Formula	Case	Method	Remark	Result
an isolated pair of neutral Cd and Ba atoms	lowest electronic state found, head-on collision, by centre-of-mass energy	scalar-relativistic ωB97M-V	not checked against measurements	distance of closest approach (at 1 eV) 2.875 Å; distance of closest approach (at 3 eV) 2.395 Å; distance of closest approach (at 10 eV) 1.935 Å; distance of closest approach (at 30 eV) 1.589 Å; distance of closest approach (at 100 eV) 1.257 Å; distance of closest approach (at 300 eV) 0.997 Å
gas-phase dissociative ionization e⁻ + AlH3(NMe3) → AlH2(NMe3)⁺ + H + 2 e⁻	-	CCSD(T)//ωB97X-D3(BJ)	not checked against measurements	thermochemical threshold energy at 0 K 8.99 eV
CH3CCH* → CH3CC* + H* on the Si-terminated NbSi2(10-12) surface	-	harmonic transition-state theory on r²SCAN+rVV10//rev-vdW-DF2	the same calculation in rev-vdW-DF2 missed its lab check on barriers	log10 of the forward rate constant in s⁻¹ (200 °C) 0.3; log10 of the forward rate constant in s⁻¹ (300 °C) 2.5; log10 of the forward rate constant in s⁻¹ (400 °C) 4.1; log10 of the backward rate constant in s⁻¹ (300 °C, per site at unit coverages) 1.0; log10 of the reaction probability per collision from the gas (300 °C) 0.0
layer of adsorbed CHC on β-Mo2N(001) with mixed Mo/N termination	cell cross-section 1.08 nm^2	rev-vdW-DF2	-	work function (0.9 per nm²) 4.18 eV; mean Bader charge per adsorbate (0.9 per nm²) -1.09 e; work function (1.9 per nm²) 4.18 eV; mean Bader charge per adsorbate (1.9 per nm²) -1.10 e; work function (3.7 per nm²) 4.09 eV; mean Bader charge per adsorbate (3.7 per nm²) -1.19 e
cyclo[CH(SiH3)CHCHCHCH] on the Si termination of PtSi(011) (axis setting b < a < c)	-	detailed balance with unit sticking on optB88-vdW//rev-vdW-DF2	the same calculation in rev-vdW-DF2 missed its lab check on binding energies	log10 of the desorption rate constant in s⁻¹ (200 °C) -2.4; log10 of the desorption rate constant in s⁻¹ (300 °C) 1.2; log10 of the desorption rate constant in s⁻¹ (400 °C) 3.7
2×1-reconstructed Ge(001), otherwise H-terminated	reaction H2O(g) → OH* + H* (dissociative adsorption) at the two atoms of one dimer (bare Ge and bare Ge), periodic surface cell, 2.56 nm²	r²SCAN+rVV10	-	zero-point correction to the activation barrier (from the adsorbed state) -0.16 eV; zero-point correction to the transition-state energy (relative to the separated reactants) -0.07 eV; zero-point correction to the adsorption energy before reaction 0.09 eV; zero-point correction to the reaction energy (from the separated reactants to the product) -0.01 eV
unsupported (11-20) slab of corundum-type α-Al2O3 (space group R-3c) containing 6 cation layers	indexed with a = 4.8 Å, b = 4.8 Å, c = 13.0 Å, coverage of 1 NH3 per 36 Å² on each surface	LDA on r²SCAN+rVV10 geometries	not checked against measurements	surface energy (mean of both faces, relative to the crystal and free NH3 at 0 K) 1.34 J/m2; energy relative to the bulk α (corundum, R-3c) phase and free NH3 at 0 K 248.1 meV per cation; energy change from the bare film (per NH3 taken up, negative if favorable) -2.356 eV
amorphous InGaZnO_x (In/Ga/Zn molar ratio 1/3/6)	O atom (neighbours Ga at 1.85 Å (which has 3 O), Ga at 1.86 Å (4 O), Zn at 2.08 Å (4 O); 2.98 Å from the defect) at an O vacancy (charge +1; the missing O was bonded to 2 Ga and 2 Zn; nearest metals Ga at 1.9 Å, Zn at 2.4 Å, Zn at 2.4 Å, Ga at 2.7 Å and Ga at 3.5 Å)	LAK on r²SCAN geometries	a learned potential made the glass; this form is never the stable one in HSE06	net s spin on the atom (in its PAW sphere) 0.006 electrons; net p spin on the atom (in its PAW sphere) 0.064 electrons
a-HfO2 with a surface OH coverage of 6.7 per nm²	reaction O-H* + WF6 → O-WF5* + HF, 1.19 nm² periodic slab, gas held at 10 Pa	transition-state theory on ωB97M-V//r²SCAN+rVV10	r2SCAN+rVV10 missed its lab check on sticking probabilities; a higher saddle may lie on the way; a lower path may exist; includes a rearrangement of the surface; one patch of a glass that a learned potential made	Arrhenius activation energy of the reaction from the adsorbed state (250 °C) 1.21 eV; log10 of the rate constant of the reaction from the adsorbed state in s⁻¹ (250 °C) 1.2
alpha-quartz GeO2	boron substitutional on germanium, charge +1, spin 1, about C1 symmetry, nucleus: Ge with 4 O at 1.72 to 1.83 Å, 4.13 Å from the atom with the most spin	r²SCAN on HSE06 geometries	a lower, rearranged state exists	quadrupole coupling eQVzz/h of ⁷³Ge -35.4 MHz; net spin on the atom (in its Voronoi cell) -0.009 electrons
clean W(110) surface	reaction C4H11OSi* + H2O → SiMe3(OMe) + OH* at a full inhibitor layer of methoxytrimethylsilane (bound by SiMe3(OMe) → SiC4H11O* + ½ H2; 2.7 per nm²), 1.48 nm² periodic slab, gas held at 10 Pa	transition-state theory on rev-vdW-DF2//r²SCAN+rVV10	r2SCAN+rVV10 missed its lab check on layers' densities and losses; some of the layer's molecules broke further as it was packed; the loss may only thin the layer	log10 of the net rate per site in s⁻¹, ignoring competing reactions (150 °C) -2.8; log10 of the net rate per site in s⁻¹, ignoring competing reactions (250 °C) -2.4; log10 of the net rate per site in s⁻¹, ignoring competing reactions (350 °C) -2.1; log10 of the net rate per site in s⁻¹, ignoring competing reactions (450 °C) -1.8
Al1 N1	defect pair of an interstitial hydrogen atom and a boron substitutional on aluminum, charge +1, Cs symmetry, local vibrational mode: the 3rd highest of 3	HSE06 at r²SCAN's lattice	-	harmonic wavenumber 990 cm-1